{"formula": "Y3C2", "sg": "P-3m1, #164", "xc": "r2SCAN+D4", "calculated bandgap energy [eV]": 0.00}
{"formula": "CsNi2P2", "sg": "C2/m, #12", "xc": "r2SCAN", "E_f [eV atom⁻¹]": -0.61}
{"formula": "Ga3AlP4", "sg": "I-42m, #121", "case": "(001) surface plane", "xc": "r2SCAN", "surface formation energy [J/m2]": 1.24}
{"formula": "VSbO4", "sg": "I41md, #109", "case": "double counting: following, bands: r2scan, kelvin: 600, wavelength: 633", "xc": "r2SCAN+DMFT at 600 K with no U on the anions, paramagnetic, at long wavelengths", "long-wavelength refractive index from DMFT": 2.45}
{"formula": "PaNb3O6", "sg": "R-3", "case": "(21-31) surface", "xc": "r2SCAN", "surface formation energy [J/m2]": 1.12}
{"formula": "La3BiS6", "sg": "R-3, #148", "xc": "r2SCAN+rVV10", "net magnetic moment μ [μ_B/atom]": 0.00}
{"formula": "SrCa6Pd3O12", "sg": "P2/c", "case": "(010) surface", "xc": "r2SCAN", "surface formation energy [J/m2]": 1.10}
{"formula": "BaHg5", "sg": "P6/mmm, #191", "xc": "r2SCAN", "mass density [g/cm³]": 11.05, "energy relative to competing phases [meV atom⁻¹]": 68, "crystal binding energy relative to isolated atoms [eV atom⁻¹]": 1.03, "electronic DOS g(EF) [per eV per atom]": 0.51}
{"formula": "Sr4Cu2O7", "sg": "P21/c, #14", "xc": "r2SCAN+U", "rigidity modulus [GPa]": 59, "modulus of elasticity [GPa]": 150}
{"formula": "TlLaIn4I8", "sg": "I-4", "xc": "r2SCAN+rVV10", "atomic volume [A^3/atom]": 38.3}
{"formula": "In6MoO12", "sg": "R-3, #148", "xc": "r2SCAN", "highest AO figure of merit for longitudinal acoustic waves [10⁻¹⁵ s³/kg]": 0.85, "maximum n⁷p²/(ρv) for Brillouin scattering [10⁻⁹ m² s/kg]": 70.2, "pressure coefficient of the mean refractive index [10⁻³ per GPa]": -2.02, "maximum stress-optic coefficient [per TPa]": 6.04}
{"formula": "Au2Zn3", "sg": "I4/mmm, #139", "xc": "r2SCAN", "mass density [g/cm³]": 12.69, "energy relative to competing phases [meV atom⁻¹]": 13, "crystal binding energy relative to isolated atoms [eV atom⁻¹]": 2.45, "electronic DOS g(EF) [per eV per atom]": 0.26}